Computed values

- La5Sn2O12 [C2/m], Sn-119 Mossbauer data: r2SCAN meta-GGA isomer shift at Sn nuclei (CaSnO3 or SnO2 standard) 0.19 mm/s, ΔEQ(Sn) -0.55 mm/s, electric field gradient Vzz at Sn 6.11 ×10²¹ V/m², EFG asymmetry (Sn) 0.69
- MgPd3Zn2 [P4/mmm]: r2SCAN meta-GGA ρλ along the worst axis 14.0 ×10⁻¹⁶ Ω m²
- Sc3Mg3Pd2 [P-62m]: r2SCAN meta-GGA interband imaginary permittivity ε″ at 3 eV 7.6, interband imaginary permittivity ε″ at 5 eV 6.1
- Ba5Pt2In [I4/mcm]: r2SCAN meta-GGA μ_In -0.03 Bohr magnetons
- NiBiAs [P21/c]: r2SCAN meta-GGA free-carrier plasma energy without interband screening 4.17 eV, lowest bare plasma energy over all polarisations 3.96 eV, lowest plasmon energy 17.64 eV, solar absorptance at zero transmittance 38 %, fraction of daylight transmitted by a 10-nm-thick film 14 %, width of the energy range where the principal components of Re ε differ in sign 0.00 eV
- CaYGa6 [Pmm2]: r2SCAN meta-GGA real relative permittivity (n² − k²) at 633 nm -10, imaginary part of the dielectric function at 633 nm 28
- ordered Zr0.25Ti0.75Si [Pm]: r2SCAN meta-GGA (remark: metallic, and in good metals electrons carry most of the heat) electronic part of the thermal conductivity at room temperature derived from the electrical resistivity via the W–F law 33 W m⁻¹ K⁻¹, Pugh's ratio B/G 1.50, longitudinal wave speed cL 7.86 km s⁻¹, transverse sound velocity 4.67 km s⁻¹, Debye velocity 5.17 km s⁻¹, Debye temperature θD 618 K, glass limit of κ_lat 1.5 W m⁻¹ K⁻¹
- Ba4ScNb3O12 [Im-3m]: HSE06 hybrid DFT largest absolute integrated magnetization in any Nb atomic sphere 0.30 Bohr magnetons
- RbF3 [P212121]: r2SCAN meta-GGA F–F nearest-neighbor distance 1.69 Å, NN Rb–F separation 2.83 Å
- W2Rh4Pt3 [C2/m]: r2SCAN meta-GGA atomic volume 14.7 Å³/atom
- YMg3Pd2 [P6/mmm]: r2SCAN meta-GGA reflectivity at 450 nm 45 %, reflectivity at 550 nm 57 %, reflectivity at 633 nm 72 %, reflectivity at 650 nm 74 %
- V12FePt3 [Pmmm]: r2SCAN meta-GGA V 3d orbital occupancy per atom 4.0, occupied V 3d band center relative to the Fermi level -1.88 eV, Fe 3d orbital occupancy per atom 6.7, occupied Fe 3d band center relative to the Fermi level -2.56 eV, Pt 5d orbital occupancy per atom 8.7, occupied Pt 5d band center relative to the Fermi level -5.00 eV
- Rb2BaPb2S4 [C2/m]: r2SCAN+rVV10 shifted to the HSE06 gap calculated absorption onset energy minus bandgap 0.16 eV, direct absorption edge (α = 10 μm⁻¹) 3.02 eV, α_dir(589 nm) 1.3 per μm, η_max of an ideal 0.5 μm thick solar cell (direct transitions only) 20.4 %
- LiSr2CuP2 [P-6m2]: r2SCAN shifted to the HSE06 gap refractive index for 589 nm light polarised normal to the c axis 3.69, RI at 589 nm (along c) 3.33
- BaSc2Sb2O [P4/mmm]: r2SCAN+rVV10 formation enthalpy -1.94 eV atom⁻¹
- ThCoSi3 [I4mm]: r2SCAN meta-GGA free-carrier plasma energy without interband screening 3.74 eV, lowest bare plasma energy over all polarisations 2.57 eV, lowest plasmon energy 17.11 eV, solar absorptance at zero transmittance 44 %, fraction of daylight transmitted by a 10-nm-thick film 17 %, width of the energy range where the principal components of Re ε differ in sign 0.00 eV